[HSE06] BN (space group F-43m), Co on B's site, charge -1, spin 3/2, about Td symmetry, nucleus: B with 4 N at 1.50 to 1.58 Å, 2.59 Å from the atom with the most spin, mean of 12 alike: quadrupole coupling eQVzz/h of ¹¹B = -0.62 MHz, field-gradient asymmetry η = 0.45, net spin on the atom (in its Voronoi cell) = 0.008 electrons, net p spin on the atom (in its PAW sphere) = -0.001 electrons
[HSE06] Al-site Zn near the a-Al₂O₃/a-In₃GaZn₂O₈ interface, 0.7 Å into the amorphous Al2O3 from interface 2, at a site bonded to 5 O, Fermi level at the VBM of amorphous In3GaZn2O8, against hcp Zn and fcc Al (remark: one site in one model; a hybrid's energy for a metal is a doubtful reference; not checked against measurements): formation energy (charge 0) = 5.93 eV, formation energy (charge -1) = 6.11 eV